Simulation summary

[ωB97M-V/SMD//B3LYP-D4] H3O⁺-assisted cleavage of the Si–N bond of Si(NH2)F2-NH2 (a Si3N4 model cluster) by HF in water, 3 further explicit waters, etchant at 1 mol/L, its parts already together, associative path (remark: this method missed its lab check; the change with temperature is unreliable; ωB97M-V's Si-N barriers are far below those from measured etch rates): Gibbs energy barrier at 80 °C (largest rise from the reactants or any minimum reached first) = 76.6 kJ/mol, log10 of the Eyring rate per bond in s⁻¹ (80 °C, 1 mol/L of preassociated etchant) = 1.5
[ωB97M-V/SMD//B3LYP-D4] the aqueous cleavage of the Si-O bond of Si(OCH2CH3)3-OCH2CH3 by water, 3 further explicit waters, in pure water, associative path (remark: this method missed its lab check; the change with temperature is unreliable): Gibbs energy barrier at 80 °C (largest rise from the reactants or any minimum reached first) = 112.5 kJ/mol, log10 of the Eyring rate per bond in s⁻¹ (80 °C, in pure water) = -3.8, Gibbs energy barrier at 160 °C (largest rise from the reactants or any minimum reached first) = 128.9 kJ/mol, log10 of the Eyring rate per bond in s⁻¹ (160 °C, in pure water) = -2.6
[ωB97M-V/SMD//B3LYP-D4] the aqueous cleavage of the Si-O bond of Si(OH)2F-OSi(OH)3 (a cluster model of SiO2) by water, 3 further explicit waters, in pure water, associative path (remark: this method missed its lab check; the change with temperature is unreliable): Gibbs energy barrier at 80 °C (largest rise from the reactants or any minimum reached first) = 62.6 kJ/mol, log10 of the Eyring rate per bond in s⁻¹ (80 °C, in pure water) = 3.6, Gibbs energy barrier at 160 °C (largest rise from the reactants or any minimum reached first) = 80.1 kJ/mol, log10 of the Eyring rate per bond in s⁻¹ (160 °C, in pure water) = 3.3
[ωB97M-V/SMD//B3LYP-D4] aqueous-phase reaction of H2O2 with the titanium silicate model cluster Ti(OH)3–OSi(OH)3 that breaks the Ti–O bond but preserves the O–O bond, 3 further explicit waters, etchant at 1 mol/L, a path on which the metal first binds the new group (remark: this method missed its lab check; the change with temperature is unreliable; a lower path may exist; the metal has fewer neighbors than in many solids, so may react far more easily than its film; the metal may hold too few waters; ωB97M-V's barriers on metals are below measured ones; forms with a further bridge, which can be much lower, were left out): Gibbs energy barrier at 80 °C (largest rise from the reactants or any minimum reached first) = 57.0 kJ/mol, log10 of the Eyring rate per bond in s⁻¹ (80 °C, 1 mol/L of etchant) = 4.4